Calculated properties

Crystal, Space group, System, Theory, Remark, Result
(110) TiNb2Mo surface, #225, 11.3 Å thick layer, HISS, doubtful, density of electronic states g(E) within roughly 0.2 eV on either side of the Fermi level 1.075 states/eV per atom
Ga6AlAs4Sb3, #1, "neutral interstitial Al (Al_i), calculated in a cell of 28 atoms", DFT-r2SCAN, -, greatest distance moved by any host atom 0.190 Å
IrCo7Ni2, #12, -, DFT-PBEsol, -, density of electronic states g(E) within roughly 0.2 eV on either side of the Fermi level 1.203 states/eV per atom; spin polarization near the Fermi level -56.48 %; maximum atom-resolved spin moment 1.773 μB
Co2NiCu, R3m, "(11-20) surface, 4.9 Å film", DFT-HSE06, -, density of electronic states g(E) within roughly 0.2 eV on either side of the Fermi level 0.284 states/eV per atom; spin polarization near the Fermi level 9.28 %; maximum atom-resolved spin moment 2.263 μB
Zr3C2Sn, P63/mmc, "Hf substituting for Zr (3-fold site), 1 in 18", optB88-vdW, -, density of electronic states g(E) within roughly 0.4 eV on either side of the Fermi level 0.275 states/eV per atom
(001) YBiO4 surface, #13, 8.2 Å thick layer, DFT-PBEsol, -, surface energy 1.13 J m⁻²
RbScO2, #122, -, DFT (LDA), -, directionally averaged hole effective mass (harmonic mean) 1.911 m₀
AuAgCu2, #47, "neutral Ag-on-Cu antisite defect (Ag_Cu), 32-site supercell, all Δμ = 0 relative to the elemental phases", DFT-r2SCAN, -, formation enthalpy 0.10 eV